{"compound": "TlAgTiF6", "space_group": "P3, No. 143", "method": "HSE06", "calculated VBM–CBM gap [eV]": 4.76}
{"compound": "(H3O)2SnCl6·8H2O", "space_group": "P21/c", "method": "HSE06", "calculated VBM–CBM gap [eV]": 4.66}
{"compound": "MgNbRhZn", "space_group": "F-43m", "method": "HSE06", "calculated VBM–CBM gap [eV]": 0.00}
{"compound": "potassium erbium bis(sulfate)", "space_group": "P21/c, No. 14", "method": "HSE06", "remark": "4f levels left out", "calculated VBM–CBM gap [eV]": 8.01}
{"compound": "InGa4I5", "space_group": "Immm", "method": "HSE06", "calculated VBM–CBM gap [eV]": 1.57}
{"compound": "La5CoBi2", "space_group": "Pbam", "method": "r²SCAN+rVV10", "calculated VBM–CBM gap [eV]": 0.00}
{"compound": "ordered Sr1.5Ca0.5UN3", "space_group": "C2/m, No. 12", "method": "r²SCAN", "calculated VBM–CBM gap [eV]": 0.47}
{"compound": "PdInF6", "space_group": "P-1, No. 2", "method": "HSE06", "calculated VBM–CBM gap [eV]": 2.56}
{"compound": "AgCrIO6", "space_group": "P-31c", "method": "HSE06", "calculated VBM–CBM gap [eV]": 0.00}
{"compound": "Ag3MnBr7", "space_group": "Cm, No. 8", "method": "HSE06", "calculated VBM–CBM gap [eV]": 0.00}
{"compound": "Sr2ZnRuO6", "space_group": "C2/m, No. 12", "method": "r²SCAN", "calculated VBM–CBM gap [eV]": 0.00}
{"compound": "FrYS2", "space_group": "R-3m, No. 166", "method": "HSE06", "calculated VBM–CBM gap [eV]": 3.02}
{"compound": "anti-Ruddlesden-Popper Sr4Sb2O", "method": "HSE06", "calculated VBM–CBM gap [eV]": 1.54}
{"compound": "TlCuThTe3", "space_group": "Cmcm", "method": "HSE06", "calculated VBM–CBM gap [eV]": 1.59}
{"compound": "SrP2S6", "space_group": "C2/c", "method": "HSE06", "calculated VBM–CBM gap [eV]": 3.02}
{"compound": "C15H17N3O3", "space_group": "P-1", "method": "r²SCAN+rVV10", "calculated VBM–CBM gap [eV]": 3.83}
{"compound": "Ca2ZnSb2", "space_group": "Ibam, No. 72", "method": "HSE06", "calculated VBM–CBM gap [eV]": 0.06}
{"compound": "Y2CBr2", "space_group": "P-3m1, No. 164", "method": "r²SCAN+rVV10", "calculated VBM–CBM gap [eV]": 1.11}
{"compound": "Ta3Fe8In", "space_group": "P3m1", "method": "HSE06", "calculated VBM–CBM gap [eV]": 0.00}
{"compound": "La2Fe6Co6P7", "space_group": "P-6", "method": "r²SCAN", "calculated VBM–CBM gap [eV]": 0.00}
{"compound": "La2Th2O7", "space_group": "P-4m2, No. 115", "method": "HSE06", "calculated VBM–CBM gap [eV]": 4.21}
{"compound": "BaSr2Re2O9", "space_group": "R-3m, No. 166", "method": "r²SCAN", "calculated VBM–CBM gap [eV]": 0.00}
{"compound": "ordered Mg0.5Zn0.5Te", "space_group": "P3m1, No. 156", "method": "HSE06", "calculated VBM–CBM gap [eV]": 2.29}
{"compound": "K3NdTb2Te6", "space_group": "C2/m", "method": "r²SCAN+rVV10", "remark": "4f levels left out", "calculated VBM–CBM gap [eV]": 1.52}
{"compound": "BaSc2F8", "space_group": "C2, No. 5", "method": "HSE06", "calculated VBM–CBM gap [eV]": 8.87}
{"compound": "C11H9F2N3O2", "space_group": "P21, No. 4", "method": "HSE06", "calculated VBM–CBM gap [eV]": 5.14}
{"compound": "Ba2MgF6", "space_group": "I4/mmm", "method": "GW (G₀W₀@r²SCAN)", "calculated VBM–CBM gap [eV]": 11.03}
{"compound": "C3H12NNaO8P2", "space_group": "P-1", "method": "HSE06", "calculated VBM–CBM gap [eV]": 6.67}
{"compound": "ZnMnPa2O8", "space_group": "C2, No. 5", "method": "HSE06", "calculated VBM–CBM gap [eV]": 3.14}
{"compound": "Mg2SbH", "space_group": "P21/m, No. 11", "method": "HSE06", "calculated VBM–CBM gap [eV]": 2.22}
{"compound": "CsAcPtO3", "space_group": "C2/m", "method": "HSE06", "calculated VBM–CBM gap [eV]": 2.02}
{"compound": "Li5CuF8", "space_group": "R-3m", "method": "r²SCAN", "calculated VBM–CBM gap [eV]": 1.87}